DFT results

RaH4S3 (No. 26) by r²SCAN+rVV10 => m*h,a 2.4 m₀, hole mass along the b-axis 3.9 m₀, c-axis hole effective mass 8.4 m₀
SnPd2La2 (No. 127) by r²SCAN => N(EF) including spin-orbit coupling 0.52 per eV per atom
CePdPb (P-62m) by r²SCAN => volume per atom 24.4 A^3/atom
AlAg2TeSe4 (No. 1) by r²SCAN+rVV10 => N(EF) including spin-orbit coupling 0.37 per eV per atom